SiFN(CH3)2* → SiN(CH3)2* + F* on the Si-terminated C54-TiSi2(111) surface by rev-vdW-DF2 (remark: not checked against measurements) => energy change of the surface reaction, each species adsorbed on its own 0.42 eV
methylated a-SiO2 (SiOCH model) with 2.8 Si-CH3 and 1.4 OH per nm², reaction O-H* + CoCp2 → O-Co(C5H5)* + CpH (CoCp2 = bis(cyclopentadienyl)cobalt) at a full inhibitor layer of (dimethylamino)trimethylsilane (bound by SiMe3(NMe2) + H* → SiC3H9* + C2H7N; 0.7 per nm²), 1.45 nm² cell, gas at 10 Pa by transition-state theory on HSE06-D3(BJ)//r2SCAN+rVV10 (remark: not checked against measurements; its electronic state is in doubt; one patch of a glass that a learned potential made; the slab may have a lower form; with estimated vibrations) => base-10 logarithm of the per-site net rate in s⁻¹ at 150 °C, assuming no competing reactions -13.2, base-10 logarithm of the per-site net rate in s⁻¹ at 250 °C, assuming no competing reactions -10.7, base-10 logarithm of the per-site net rate in s⁻¹ at 350 °C, assuming no competing reactions -9.0
the reaction Al(N(CH3)2)(CH3)* → Al(CH3)* + N(CH3)2* on Al-terminated Al3Ta(110) by optB88-vdW//rev-vdW-DF2 (remark: the same calculation in rev-vdW-DF2 missed its lab check) => activation barrier relative to the adsorbed reactant 0.96 eV
Si/Ti-terminated Ti5Si3(0001) with one Si atom 2.6 Å below the surface replaced by F, F relaxes off the site by rev-vdW-DF2 (remark: this method missed its lab check on pure metals; reference state: run without spin, though it may be magnetic) => segregation energy relative to the equivalent site 5.1 Å below the surface (negative if this site is favored) -0.18 eV
the reaction CN* → C* + N* on Rh(111) by harmonic transition-state theory on rev-vdW-DF2 (remark: this method missed its lab check on barriers) => log₁₀ of the forward rate constant kf (s⁻¹) at 200 °C -2.1, log₁₀ of the forward rate constant kf (s⁻¹) at 300 °C 0.4, log₁₀ of the forward rate constant kf (s⁻¹) at 400 °C 2.2, log10 of the reverse reaction rate per site in s⁻¹ at unit coverages and 300 °C -2.8
polar o-phase of Hf0.5Zr0.5O2 (space group Pca2_1) doped with W at 6.25% of cation sites and charge-balanced by vacancies on 3.12% of cation sites, stress-free, one quasi-random Zr15Hf14W2O64 cell, single domain, axis 1 the long one and 3 along the polarization as counted from fluorite by r²SCAN (remark: not checked against measurements) => piezoelectric modulus d33 -2.9 pm/V, piezoelectric modulus d31 -11.8 pm/V, piezoelectric modulus d32 -2.7 pm/V, piezoelectric modulus d15 -7.3 pm/V, piezoelectric modulus d24 5.4 pm/V, thin-film piezoelectric coefficient d33,f along c, substrate-clamped -5.85 pm/V
bare wurtzite ZnO(10-10), ordered monolayer of the phosphonic acid C8H19O3P (R-PO(OH)2 → RPO3H* + H*, R = octyl, H* on a surface anion), 3.98 molecules per nm², 2 per cell by rev-vdW-DF2 (remark: this kind of calculation missed its lab check; such tilts were far too large; a proton has passed between the heads, so the equation gives their average form) => mean θ_tilt (tail axis to surface normal) 40.5 deg
baddeleyite-type hafnia, substitutional Ir on the Hf site (Ir_{Hf}), net spin 0 μB at charge -1 and 1 μB at charge -2 by HISS + one-dimensional multiphonon theory with HSE06 coupling (remark: a lower electronic state was found; one charge is never the lowest (negative U); one vibration describes it poorly; from an extrapolated curve; such values missed their lab check badly, and real capture can be far faster) => electron capture cross-section σn at 300 K via direct multiphonon emission, defect charge q = -1 before capture 5.6e-20 cm²